Simulation summary

Formula & Space group & Method & Result \\
\hline
Ca$_{3}$Ag$_{2}$Si$_{4}$O$_{14}$ & C2/c & r²SCAN shifted to the HSE06 gap & refractive index along a* (λ = 589 nm) 1.95; refractive index n along [010] at λ = 589 nm 2.00; real part of the refractive index for E ∥ c at 589 nm 2.11 \\
Fr$_{2}$RhO$_{3}$ & Cmcm & r²SCAN+rVV10 shifted to the HSE06 gap & index of refraction for a-polarized light (589 nm) 3.01; refractive index n along [010] at λ = 589 nm 1.98; real part of the refractive index for E ∥ c at 589 nm 1.78 \\
LiCd$_{2}$MoF$_{8}$ & Cmmm & r²SCAN+U shifted to the HSE06 gap & index of refraction for a-polarized light (589 nm) 1.56; refractive index n along [010] at λ = 589 nm 1.57; real part of the refractive index for E ∥ c at 589 nm 1.60 \\
W2(PO4)3 & P21/c & r²SCAN+U shifted to the HSE06 gap & index of refraction for a-polarized light (589 nm) 1.92; refractive index n along [010] at λ = 589 nm 1.95; refractive index n for 589 nm light polarised normal to (001) 2.00 \\